{"compound": "atomic Br adsorbed on Ru(0001), with a quarter layer of O in hcp hollows (2×2)", "system": "coverage 0.99 per nm²", "method": "vdW-DF2", "shortest bond from adsorbate Br to surface Ru [Å]": 2.74}